DFT results

At the r²SCAN-L level, Sn_Ta (3-fold site) in hexagonal perovskite Ba₅Ta₄O₁₅ (1 of 4 replaced) (remark: doubtful: it includes the strain energy of another functional's geometry) shows a substitution energy E_sub of 7.1 eV.